Q: What does DFT-r2SCAN give for orthorhombic Cu1 S1 Sc1 Se2 Sr1 (Cmcm, #63)?
A: The lattice parameter a is 3.939 Å, the lattice parameter b is 13.29 Å, the unit cell dimension c is 9.926 Å, the density is 4.934 g/cm3, the mean nearest-neighbour distance is 2.527 Å and the min. internuclear distance is 2.329 Å.

Q: What does DFT-PBEsol give for Eu substituting for Sr in Sr2Ir3Rh (R-3m) (1 in 8)?
A: The lattice parameter a is 5.353 Å, the unit cell dimension c is 13.42 Å, the average distance from the impurity site to the 16 nearest atoms is 3.145 Å and the relative change in volume per atom is -0.235 %.

Task: estimate the DFT-r2SCAN result for triclinic Ca2 Mo1 N3 (P$\bar{1}$, #2).
Answer: lattice parameter a 5.766 Å, lattice parameter b 5.920 Å and unit cell dimension c 6.494 Å

Q: What does DFT-r2SCAN give for trigonal Ag2 Hf1 S6 Ti2 (P$\bar{3}$1m, #162)?
A: The lattice parameter a is 6.110 Å and the unit cell dimension c is 6.533 Å.

In experiments on WB2 (P6/mmm), a = 3.02, c = 3.05 Å (AlB2 type). In experiments on WB2 (hexagonal), the density is 12.75 g/cm³.
Task: estimate the DFT-r2SCAN result for AlB2-type WB$_{2}$ (P6/mmm, #191).
Answer: lattice parameter a 2.999 Å, unit cell dimension c 3.371 Å, density 12.99 g/cm3, mean nearest-neighbour distance 1.960 Å and average distance from W to its 12 nearest neighbors 2.416 Å

Task: estimate the DFT-PBEsol result for S at the B position in hexagonal B2 Ir3 Y1 (P6/mmm, #191) (1 in every 12 substituted).
Answer: lattice parameter a 5.409 Å, unit cell dimension c 3.185 Å, average distance from the impurity site to the 6 nearest atoms 2.390 Å and relative change in volume per atom 1.733 %

Task: estimate the DFT-PBEsol result for Cl at the S position in orthorhombic C1 Mo1 S1 (Cmc2$_{1}$, #36) (1 in every 12 substituted).
Answer: lattice parameter a 3.012 Å, lattice parameter b 10.11 Å, unit cell dimension c 4.574 Å, average distance from the dopant site to its nearest neighbor 2.169 Å and relative change in volume per atom 0.747 %

Task: estimate the DFT-r2SCAN result for C at the O position (site 1 of 3) in orthorhombic O5 Ta2 (Cmmm, #65) (1 in every 20 substituted).
Answer: lattice parameter a 3.842 Å, lattice parameter b 13.03 Å, unit cell dimension c 3.868 Å, average distance from the impurity site to the 2 nearest atoms 2.090 Å and relative change in volume per atom 0.186 %

Q: What does DFT-r2SCAN give for Pb at the Mo position in C11b MoGe$_{2}$ (6.25% Pb substitution)?
A: The lattice parameter a is 3.354 Å, the unit cell dimension c is 8.275 Å, the average distance from the impurity site to the 10 nearest atoms is 2.902 Å and the relative change in volume per atom is 3.143 %.

In the lab, Fe1 Ir3 (Pm-3m) shows a = 3.792 Å (chengdeite).
Task: estimate the DFT-PBEsol result for cubic Fe1 Ir3 (Pm$\bar{3}$m, #221) (remark: doubtful).
Answer: lattice parameter a 3.743 Å

Task: estimate the DFT-r2SCAN result for monoclinic ordered Mg$_{0.25}$Hg$_{0.75}$S$_{0.25}$Te$_{0.75}$ (Cm, #8).
Answer: lattice parameter a 7.782 Å, lattice parameter b 4.502 Å, unit cell dimension c 14.96 Å, density 6.697 g/cm3, mean nearest-neighbour distance 2.730 Å and average distance from S to its 4 nearest neighbors 2.629 Å

Q: What does DFT-r2SCAN give for Nb at the Zr position in monoclinic ordered MgZr$_{0.5}$Ti$_{0.5}$N$_{2}$ (P2/m, #10) (1 in every 4 substituted)?
A: The lattice parameter a is 5.362 Å, the lattice parameter b is 3.101 Å, the unit cell dimension c is 5.357 Å, the average distance from the impurity site to the 6 nearest atoms is 2.122 Å and the relative change in volume per atom is -1.290 %.